cubic Co (Fm-3m), [010]-oriented step edge on the (100) face, no reconstruction, monolayer-high, from the (401) vicinal surface with 6.9 Å wide terraces by PBEsol (remark: the same calculation in r2SCAN+rVV10 missed its lab check) → formation energy per step-edge period 413 meV, formation energy per unit length of step edge 119.4 meV/Å